Simulation summary

OsMo2Ti8 [C2/m] by r2SCAN => elongation of the crystal's equilibrium form 1.05, equilibrium morphology flatness 1.01, dominant facet family's share of the equilibrium crystal shape (ECS) area 18.3 %, mean surface energy of the equilibrium morphology 2.24 J m-2, nanoparticle formation energy (size 5 nm) 0.100 eV per atom, Wadell sphericity of the Wulff polyhedron 0.96
Al2SiTe [I-42d], (110) surface by band alignment in G0W0 (on r2SCAN's bands) (remark: about 0.6 eV less on a face of like energy) => G0W0 electron affinity of the most stable surface 4.00 eV
Ba3B6O11F2 [P21], (10-1) surface by band alignment in G0W0 (on r2SCAN's bands) (remark: from the mean of two faces 1.1 eV apart; about 0.7 eV more on a face of like energy) => G0W0 ionization potential of the most stable surface 8.20 eV, G0W0 electron affinity of the most stable surface -0.33 eV
ZnPt2Ba3 [Pnma] by r2SCAN => mass per unit volume 7.63 g cm⁻³, signed distance to the hull of all other phases (positive above) 26 meV/atom, E_coh 3.86 eV per atom, total density of states (TDOS) at E_F 0.47 per eV per atom
post-perovskite aluminum(III) oxide by r2SCAN+rVV10, averaged at 300 K => average effective mass of holes 1.19 m_e
PbTiB2O6 [R-3] by HSE06 => net magnetization 0.0 μB per atom
(211)-oriented cubic V2AlO4 surface by r2SCAN => surface energy per unit area 1.9 J m-2
Ba3Nb4O12 [Im-3m] by r2SCAN+rVV10 => cell volume per atom 14 Å^3/atom
Ca3GeO [Pnma] by the Wannier-Mott model (on r2SCAN's masses and permittivity) (remark: by the Wannier-Mott model) => calculated binding energy of the exciton associated with the optical gap 0.00 eV
CaYAlO4 (calcium yttrium aluminate) [I4mm] by r2SCAN => formation energy -3.5 eV per atom
Dy2Pd2Ge3 [Cmcm] by r2SCAN => cell volume per atom 19 Å^3/atom
ordered TbTe0.25S0.75 [P63/mmc] by r2SCAN => elongation of the crystal's equilibrium form 1.09, equilibrium morphology flatness 1, dominant facet family's share of the equilibrium crystal shape (ECS) area 53 %, mean surface energy of the equilibrium morphology 0.90 J m-2, nanoparticle formation energy (size 5 nm) -1.958 eV per atom, Wadell sphericity of the Wulff polyhedron 0.95